BEEF-vdW on rev-vdW-DF2 geometries gives an ordered monolayer of the alkyne C14H26 (R-C≡CH → RCC* + ½ H2, R = dodecyl) on bare Mo(110) (remark: this kind of calculation missed its lab check) a coverage Γ of lowest E per molecule (tested at 3.58, 4.09 and 4.77) of 3.58 molecules/nm².
BEEF-vdW on rev-vdW-DF2 geometries gives an ordered monolayer of the thiol C10H5F17S (R-SH → RS* + ½ H2, R = 1H,1H,2H,2H-perfluorodecyl) on clean Ru(0001) (remark: this kind of calculation missed its lab check) a coverage Γ of lowest E per molecule (tested at 2.27, 2.65 and 3.17) of 2.65 molecules/nm².
optB88-vdW on rev-vdW-DF2 geometries gives an ordered monolayer of the carboxylic acid C7H6O2 (R-COOH → RCOO* + H*, R = phenyl, H* on a surface anion) on clean monoclinic WO₃(001) (remark: this kind of calculation missed its lab check; at one density or more, protons moved, so the layer isn't quite the equation's product) an energetically most favourable coverage on a per-molecule basis, of 1.84 and 3.69 of 3.69 molecules/nm².
r2SCAN+rVV10 on rev-vdW-DF2 geometries predicts that an ordered monolayer of the phosphonic acid C2H7O3P (R-PO(OH)2 → RPO3H* + H*, R = ethyl, H* on a surface anion) on clean Cu₂O(111) surface (remark: this kind of calculation missed its lab check; a non-stoichiometric surface may be more stable; at one density or more, not every molecule is bonded to the surface; at one density or more, protons moved, so the layer isn't quite the equation's product; at one density or more, includes a rearrangement of the surface) has an energetically most favourable coverage on a per-molecule basis, of 3.23 and 4.84 of 3.23 molecules/nm².
optB88-vdW on rev-vdW-DF2 geometries gives an ordered monolayer of the thiol C4H10S (R-SH → RS* + ½ H2, R = butyl) on clean Ir(111) (remark: this kind of calculation missed its lab check) a coverage Γ of lowest E per molecule (tested at 3.93, 4.49 and 5.24) of 3.93 molecules/nm².
rev-vdW-DF2 predicts that an ordered monolayer of the phosphonic acid C4H11O3P (R-PO(OH)2 → RPO3H* + H*, R = butyl, H* on a surface anion) on clean TiO₂ anatase (101) (remark: this kind of calculation missed its lab check; at one density or more, protons moved, so the layer isn't quite the equation's product) has a coverage Γ of lowest E per molecule (tested at 2.58, 3.45 and 5.17) of 2.58 molecules/nm².
r2SCAN+rVV10 on rev-vdW-DF2 geometries predicts that an ordered monolayer of the sulfonic acid C4H10O3S (R-SO3H → RSO3* + ½ H2, R = butyl) on clean Cu(111) (remark: this kind of calculation missed its lab check) has a coverage Γ of lowest E per molecule (tested at 3.64, 4.55 and 5.21) of 4.55 molecules/nm².
optB88-vdW on rev-vdW-DF2 geometries predicts that an ordered monolayer of the thiol C12H26S (R-SH → RS* + H*, R = dodecyl, H* on a surface anion) on clean AlN(101̄0) surface (remark: this kind of calculation missed its lab check) has a coverage Γ of lowest E per molecule (tested at 2.59, 3.24 and 4.32) of 3.24 molecules/nm².
r2SCAN+rVV10 on rev-vdW-DF2 geometries gives an ordered monolayer of the sulfonic acid C12H26O3S (R-SO3H → RSO3* + H*, R = dodecyl, H* on a surface anion) on clean monoclinic ZrO₂(1̄11) (remark: this kind of calculation missed its lab check) an energetically most favourable coverage on a per-molecule basis, of 2.25 and 4.51 of 2.25 molecules/nm².
optB88-vdW on rev-vdW-DF2 geometries predicts that an ordered monolayer of the phosphonic acid C11H26NO3P (R-PO(OH)2 → RPO3H* + H*, R = 11-aminoundecyl, H* on a surface anion) on clean monoclinic HfO₂(1̄11) (remark: this kind of calculation missed its lab check; at one density or more, a proton has passed between the heads, so the equation gives their average form; at one density or more, protons moved, so the layer isn't quite the equation's product) has an energetically most favourable coverage on a per-molecule basis, of 2.29 and 4.58 of 2.29 molecules/nm².
BEEF-vdW on rev-vdW-DF2 geometries gives an ordered monolayer of the carboxylic acid C5H10O2 (R-COOH → RCOO* + ½ H2, R = butyl) on clean Ta(110) (remark: this kind of calculation missed its lab check; at one density or more, a carboxylate has bent over, and binds through its carbon too) a coverage Γ of lowest E per molecule (tested at 3.72, 4.35 and 5.21) of 4.35 molecules/nm².
optB88-vdW on rev-vdW-DF2 geometries gives an ordered monolayer of the silanetriol C2H8O3Si (O-H* + R-Si(OH)3 → O-Si(OH)2R* + H2O, R = ethyl) on α-quartz SiO₂(0001) surface with a geminal silanol density of 9.7 nm⁻² (remark: this kind of calculation missed its lab check; the silanes aren't cross-linked) an energetically most favourable coverage on a per-molecule basis, of 3.25 and 4.87 of 3.25 molecules/nm².
BEEF-vdW on rev-vdW-DF2 geometries gives an ordered monolayer of the carboxylic acid C3H6O2 (R-COOH → RCOO* + H*, R = ethyl, H* on a surface anion) on bare α-Al2O3(0001) (remark: this kind of calculation missed its lab check; at one density or more, a surface atom has sunk, which raises the work function, and another form may be as low) a coverage Γ of lowest E per molecule (tested at 2.56, 3.41 and 5.11) of 2.56 molecules/nm².
rev-vdW-DF2 predicts that an ordered monolayer of the carboxylic acid C19H38O2 (R-COOH → RCOO* + ½ H2, R = octadecyl) on clean W(110) (remark: this kind of calculation missed its lab check; at one density or more, a carboxylate has bent over, and binds through its carbon too) has a coverage Γ of lowest E per molecule (tested at 3.54, 4.04 and 4.72) of 3.54 molecules/nm².
r2SCAN+rVV10 on rev-vdW-DF2 geometries predicts that an ordered monolayer of the thiol C6H6S (R-SH → RS* + ½ H2, R = phenyl) on clean TiN(100) surface (remark: this kind of calculation missed its lab check) has a coverage Γ of lowest E per molecule (tested at 3.2, 3.74 and 4.48) of 3.20 molecules/nm².
BEEF-vdW on rev-vdW-DF2 geometries gives an ordered monolayer of the phosphonic acid C6H7O3P (R-PO(OH)2 → RPO3H* + ½ H2, R = phenyl) on clean Au(111) (remark: this kind of calculation missed its lab check; without the herringbone reconstruction) a coverage Γ of lowest E per molecule (tested at 3.43, 3.92 and 4.58) of 3.43 molecules/nm².
optB88-vdW on rev-vdW-DF2 geometries gives an ordered monolayer of the carboxylic acid C9H18O2 (R-COOH → RCOO* + ½ H2, R = octyl) on bare Ag(111) (remark: this kind of calculation missed its lab check) a coverage Γ of lowest E per molecule (tested at 3.97, 4.63 and 5.56) of 5.56 molecules/nm².
rev-vdW-DF2 gives an ordered monolayer of the phosphonic acid C6H7O3P (R-PO(OH)2 → RPO3* + H2, R = phenyl) on clean Co(0001) (remark: this kind of calculation missed its lab check) a coverage Γ of lowest E per molecule (tested at 3.17, 3.81 and 4.76) of 4.76 molecules/nm².
r2SCAN+rVV10 on rev-vdW-DF2 geometries gives an ordered monolayer of the alkene C14H12 (Si-H* + R-CH=CH2 → Si-CH2CH2R*, R = biphenyl-4-yl) on Si(111), with one H on each top Si atom (remark: this kind of calculation missed its lab check) a coverage Γ of lowest E per molecule (tested at 3.13, 3.91 and 5.21) of 3.91 molecules/nm².